DFT results

Sn3Ge4Si5 (P3m1), -0.5% biaxial strain in the (0001) plane by PBE => energy relative to the unstrained cell 0.598 meV/atom, mean in-plane stress, positive in tension -0.733 GPa